## SiH4 adsorption on the bare tetragonal-phase SrTiO3(001) slab, TiO2 termination, non-dissociative adsorption, θ = 0.83 nm⁻²
r²SCAN+rVV10 results
remark: the real surface's reconstruction is left out
net atoms-in-molecules (Bader) charge on the adsorbate: 0.26 e
adsorbate-induced shift of the vacuum level: 0.30 eV

## the reaction Si2H6* + I* → SiH3SiH2* + HI* on Si-terminated TiSi(210) (axes b < c < a)
harmonic transition-state theory on r²SCAN+rVV10//rev-vdW-DF2 results
remark: the same calculation in rev-vdW-DF2 missed its lab check on barriers; an adsorbate has partly split; the barrier may be far too high, as the path may not begin at the reactant's lowest pose; only an estimate, as no saddle converged
log₁₀(k1/s⁻¹), forward step, per site with θ = 1 for each adsorbed reactant, T = 200 °C: -7.7
log₁₀(k1/s⁻¹), forward step, per site with θ = 1 for each adsorbed reactant, T = 300 °C: -3.8
log₁₀(k1/s⁻¹), forward step, per site with θ = 1 for each adsorbed reactant, T = 400 °C: -1.1

## ion-pair production in the gas phase (e + SiFClI → SiFCl⁺ + I⁻ + e)
PBE0-D3(BJ)//ωB97X-D3(BJ) results
remark: not checked against measurements
thermochemical onset at 0 K: 8.51 eV

## HBr(ads) on the mixed Si–Ti termination of C54-TiSi2(131) (unit cell edges a < b < c)
rev-vdW-DF2 results
remark: this method missed its lab check on binding energies; some starts fell apart, so it may be short-lived
adsorption free energy in the harmonic approximation at 200 °C and 10 Pa: 0.80 eV
adsorption free energy in the harmonic approximation at 300 °C and 10 Pa: 1.01 eV
adsorption free energy in the harmonic approximation at 400 °C and 10 Pa: 1.22 eV

## Rh2Si (space group Pnma), (101) surface, outer planes as cut: Si/Rh/Rh/Rh at depths of 0.0/0.2/0.5/0.7 Å, number 2 by rising energy of 2 such terminations, which differ deeper down, axes: 5.5 × 3.9 × 7.4 Å
RPBE//rev-vdW-DF2 results
remark: not checked against measurements
work function: 4.68 eV

## a-InGaZnO4 cooled at a rate of 270 × 10¹² K/s, In atom (bonded to 5 O at 2.05 to 2.34 Å), quenched structure 5, no defects
r²SCAN results
remark: such values missed their lab check, which had only other elements; a learned potential made the glass
¹¹⁵In quadrupole coupling C_Q (eQV_zz/h): 155 MHz
quadrupolar asymmetry parameter ηQ: 0.64

## the gas-phase reaction ZnMe(OiPr) → Zn(OiPr) + Me
PBE0-D3(BJ) results
remark: the same calculation in ωB97M-V missed its lab check
BDE at 298 K: 305.1 kJ mol⁻¹
ΔS of reaction at T = 298 K and p = 1 bar: 146 J/(mol K)

## polar orthorhombic (Pca21) HfO2 with Al on 6.25% of the cation sites and compensating vacancies on 1.56% of the O sites, (001) film at -3% biaxial strain, one quasi-random Hf30Al2O63 cell, uniform polarization reversal with oxygen crossing the cation planes, through Pbcm
DFT-LDA results
remark: not checked against measurements
ΔEsw (switching barrier): 113.3 meV per formula unit
end-point energy difference of the switching path (final minus initial) at fixed dopant arrangement: 17.6 meV per formula unit
ferroelectric polarization Ps along c, half of the total reversal 2P_s: 67.5 μC cm⁻²

## amorphous ternary oxide containing indium and gallium in a mole ratio of 1 to 2, Ga atom (bonded to 5 O; to 4 O without the defect; 3.51 Å from the defect) at an O vacancy holding one H (charge -1; as H on metal; the missing O was bonded to 2 In and 2 Ga; nearest metals Ga at 1.9 Å, Ga at 2.4 Å, In at 2.5 Å, In at 2.6 Å and In at 2.7 Å)
HSE06 on r²SCAN geometries results
remark: such values missed their lab check; a learned potential made the glass; metals trap two of the electrons, and in HSE06 such forms are almost never as stable as charge +1
C_Q(⁷¹Ga): -17.1 MHz

## amorphous In-Ga-Zn oxide (In:Ga:Zn = 4:1:1), Ga atom (bonded to 5 O; 3.44 Å from the defect) at an O vacancy holding one H (charge +1; as H on metal; the missing O was bonded to 3 In and 1 Zn; nearest metals In at 2.0 Å, In at 2.2 Å, Zn at 2.3 Å, In at 2.4 Å and Zn at 3.2 Å)
r²SCAN results
remark: not checked against measurements; a learned potential made the glass; without the cell's charged background, about 0.2 eV higher per unit of positive charge; with the core hole its sign may differ
initial-state contribution to the Ga 1s binding energy shift from the average over Ga atoms in the defect-free film: 0.10 eV
initial-state Ga 1s core-level binding energy shift relative to the same atom in the defect-free structure: 0.12 eV

## polar orthorhombic (Pca21) HfO2, (111) film at -2% biaxial strain
r²SCAN+rVV10 results
ρ: 10.815 g cm⁻³
effective polar-mode frequency: 326 1/cm

## the reaction 2 Ni(tmeda)Cl2(g) + 10 Al(CH3)2Cl(g) → Ni2Al3(s) + 7 Al(CH3)Cl2(g) + 2 tmeda(g) + 13 CH3(g), tmeda: tetramethylethylenediamine
rev-vdW-DF2 results
remark: this method missed its lab check, putting depositions too far uphill
reaction energy (electronic): 17.97 eV
ΔG at 200 °C with each gas at 1 bar: 10.15 eV
ΔG at 300 °C with each gas at 1 bar: 8.81 eV
ΔG at 400 °C with each gas at 1 bar: 7.47 eV

## Sc-substituted AlN in the layered hexagonal phase, kept flat, with Sc at 41.7% cation-site occupancy, pinned to the wurtzite polymorph's (0001) surface mesh, biaxial in-plane strain of -1%, cation disorder from a single Al28Sc20N48 SQS
r²SCAN+rVV10 results
cell volume per cation: 21.04 Å³
c/a: 1.383
(σxx + σyy)/2 with z along the plane normal, tensile positive: -29.4 GPa

## O vacancy filled by one H in amorphous In-Ga-Zn oxide, In:Ga:Zn atomic ratio 1:4:1
DD-PBE0 results
remark: a learned potential made the glass; not checked against measurements
standard deviation over sites of the reaction energy per H for filling the vacancy from H2 gas, charge state 0 empty and +1 filled, Fermi level at the CBM: 0.40 eV
standard deviation over sites of the reaction energy per H for filling the vacancy from H2 gas, charge state +2 empty and +1 filled, Fermi level at the CBM: 0.42 eV

## α-cristobalite SiO2(101) with 4.9 single silanols per nm², band of the O-H stretch of OH bonded to Hf (the 3rd highest in wavenumber of 3 such; one mode per cell) at the reacting site before the step Hf-O-H* + ZrCl4 → Hf-O-ZrCl3* + HCl (earlier: HfCl4 binds at O-H and loses Cl as HCl, then H2O replaces the grafted group's Cl with OH, releasing HCl (three times)), 1.6 nm² cell
rev-vdW-DF2 results
remark: not checked against measurements
infrared intensity I⊥ (per cell, field perpendicular to the surface plane): 18 km/mol

## wurtzite Al0.67Sc0.33N with Ca on 2.08% of the cation sites and O on 2.08% of the anion sites, zero stress, one Al31Sc16CaN47O special quasirandom structure (SQS)
r²SCAN+rVV10 results
mean in-plane Born effective charge of Al (plane normal to c): 2.64 e
mean transverse (Born) effective charge Z*T of Al for displacement and polarization along c: 2.75 e
mean in-plane Born effective charge of Sc (plane normal to c): 3.00 e
mean transverse (Born) effective charge Z*T of Sc for displacement and polarization along c: 3.27 e
mean in-plane Born effective charge of Ca (plane normal to c): 2.24 e
mean transverse (Born) effective charge Z*T of Ca for displacement and polarization along c: 2.23 e

## free pair of neutral ruthenium and cadmium atoms, lowest state found, classical two-body scattering using the repulsive portion of V(R), COM collision energy
scalar-relativistic CCSD(T) results
remark: not checked against measurements
diffusion cross section at 100 eV: 5.11 Å²
diffusion cross section at 300 eV: 3.24 Å²
diffusion cross section at 1000 eV: 1.85 Å²
diffusion cross section at 3000 eV: 1.02 Å²

## amorphous In-Ga-Zn oxide (In:Ga:Zn = 1:1:2), In atom (bonded to 6 O at 2.10 to 2.30 Å), defect-free, quenched sample 1
LAK on r²SCAN geometries results
remark: such values missed their lab check, which had only other elements; a learned potential made the glass
¹¹⁵In quadrupole coupling C_Q (eQV_zz/h): 171 MHz

## amorphous Al2O3 with 7.2 OH/nm², reaction O-H* + MoCp2H2 → O-MoH2(C5H5)* + CpH (MoCp2H2 = bis(cyclopentadienyl)dihydridomolybdenum) at a full inhibitor layer of acetic acid (bound by AcOH + OH* → C2H3O2* + H2O; 5.4 per nm²), supercell area 1.11 nm², p_gas = 10 Pa
transition-state theory on rev-vdW-DF2//r²SCAN+rVV10 results
remark: not checked against measurements; one patch of a glass that a learned potential made; the reference layer relaxed to a lower form; the slab has a lower form; with estimated vibrations
common logarithm of the forward reaction rate coefficient (per second, from the adsorbed state) at 250 °C: -27.1

## Bi1 Pd1 (space group P6_3/mmc, No. 194), relaxed using the r2SCAN functional
LAK results
ballistic-limit conductance per cross-sectional area, current crossing the (0001) plane: 0.703 ×10¹⁵ S/m²
ballistic-limit conductance per cross-sectional area, current crossing the (10-10) plane: 0.734 ×10¹⁵ S/m²
ballistic-limit conductance per cross-sectional area, current crossing the (11-20) plane: 0.761 ×10¹⁵ S/m²
ballistic-limit conductance per cross-sectional area, current crossing the (10-11) plane: 0.717 ×10¹⁵ S/m²

## the gas-phase ion-pair formation e⁻ + CF2ClI → CF2I⁺ + Cl⁻ + e⁻
B2GP-PLYP-D3(BJ)//ωB97X-D3(BJ) results
remark: not checked against measurements
thermochemical onset at 0 K: 7.84 eV

## wurtzite-structure Al0.75Sc0.25N with 16.7% of its cation sites occupied by Ga, (0001) growth plane, +1% biaxial strain, one quasi-random Al28Sc12Ga8N48 simulation cell, free of domain walls
GGA-PBEsol results
remark: not checked against measurements
stiffness coefficient C11: 296 GPa
stiffness coefficient C12: 135 GPa
stiffness coefficient C13: 122 GPa
stiffness coefficient C33: 215 GPa
stiffness coefficient C44: 98 GPa

## gas-phase reaction Mg(NEt2)2 + NH3 → Mg(NH2)(NEt2) + HNEt2
transition-state theory on PBE0-D3(BJ) results
remark: not checked against measurements; the saddle lies below the separated products; the reactants first form a complex; the barrier from the reactants' complex may be much higher; at the collision or kT/h limit
log10 of the pseudo-first-order rate constant in s⁻¹ at 100 Pa of co-reactant and 200 °C: 7.0

## Si22C22O33H66 supercell representing low-k OSG (SiCOH) with one terminal methyl per Si, one CH4 molecule, guest at the transition state in a single cell's bottleneck, centred 1.67 Å from the closest atom of the undisturbed network, shortest nonbonded contact H···H = 2.10 Å
r²SCAN+rVV10 results
remark: the glass is a bond-switching model
harmonic wavenumber ν̃ of the highest-frequency guest mode in a rigid glass matrix: 3180 1/cm
2nd highest harmonic frequency of the guest (host atoms fixed): 3140 1/cm
3rd highest harmonic frequency of the guest (host atoms fixed): 3130 1/cm
4th highest guest harmonic frequency in the frozen-host approximation: 3010 1/cm
5th highest guest harmonic frequency in the frozen-host approximation: 1550 1/cm
6th highest guest harmonic frequency in the frozen-host approximation: 1540 1/cm